Crystal, System, Method, Remark, Bader effective charge of that O [e]
interstitial oxygen in amorphous indium gallium zinc oxide (In:Ga:Zn = 2:1:1), "charge -1, with O bonded to In at 2.25 Å, In at 2.26 Å, Zn at 2.35 Å", r2SCAN, a learned potential made the glass, -0.88
"O_i defect in amorphous In-Ga oxide, cation ratio In:Ga = 1:5", "charge -1, with O bonded to Ga at 1.90 Å, In at 2.12 Å", r2SCAN, a learned potential made the glass; a lower form of another sort isn't counted, -0.87
"O_i defect in amorphous Ga-Zn oxide, cation ratio Ga:Zn = 1:1", "charge -1, with O bonded to Ga at 1.83 Å, Zn at 1.98 Å, Ga at 2.00 Å", r2SCAN, a learned potential made the glass, -1.30
interstitial oxygen in amorphous indium gallium zinc oxide (In:Ga:Zn = 3:2:1), "charge -1, with O bonded to Ga at 1.86 Å, Zn at 1.88 Å, In at 2.07 Å", r2SCAN, a learned potential made the glass, -1.14
interstitial O in amorphous InGaZnO4, "charge -1, with O bonded to Ga at 1.88 Å, Zn at 2.02 Å, In at 2.26 Å", r2SCAN, a learned potential made the glass; a lower form of another sort isn't counted, -1.13
interstitial O in amorphous In-Ga-Zn oxide (In:Ga:Zn = 3:1:1), "charge -1, with O bonded to Ga at 1.86 Å, Zn at 1.95 Å, In at 2.06 Å", r2SCAN, a learned potential made the glass, -1.20
"O_i defect in amorphous In-Ga oxide, cation ratio In:Ga = 1:2", "charge -1, with O bonded to Ga at 2.03 Å, In at 2.09 Å, In at 2.12 Å", r2SCAN, a learned potential made the glass, -0.99
interstitial O in amorphous Ga2O3, "charge -1, with O bonded to Ga at 1.83 Å, Ga at 1.86 Å, Ga at 2.13 Å", r2SCAN, a learned potential made the glass, -1.31
interstitial oxygen in amorphous indium gallium zinc oxide (In:Ga:Zn = 4:1:1), "charge -1, with O bonded to In at 2.18 Å, In at 2.21 Å, Zn at 2.29 Å", r2SCAN, a learned potential made the glass, -0.94